We ran HSE06 on ZnCd$_{5}$Se$_{5}$Te (Pmm2, no. 25) and found that its unit cell dimension a is 4.330 angstrom, its b is 4.349 angstrom and its unit cell dimension c is 18.46 angstrom.